Calculated properties

We ran r2SCAN meta-GGA on Cu3 In1 Zn3 (#11) and found that its density is 8.36 g/cm³, its decomposition energy ΔEd (compound minus competing phases) is 26 meV per atom, its E_coh per atom is 2.72 eV/atom and its D(EF) is 0.26 per eV per atom. We ran r2SCAN meta-GGA on 3C-SrIrO3 (remark: the crystal is unstable) and found that its energy released on O2 uptake is 4.23 eV per molecule. When Mg4(BH4)(BO3)2F (P2) is calculated with r2SCAN+rVV10, the ε(0) is 3.8. When Na4MgWO6 (Fdd2) is calculated with r2SCAN+rVV10, the density is 4.97 g/cm³, the decomposition energy ΔEd (compound minus competing phases) is 17 meV per atom and the E_coh per atom is 4.98 eV/atom.